Calculated properties

- CdZn5Se4TeS (space group #143): SOGGA11-X (remark: doubtful: it includes the strain energy of another functional's geometry) ΔH_mix relative to CdZn5Se4Te2 (P31m) and CdZn5Se4S2 (P31m) -0.958 meV/atom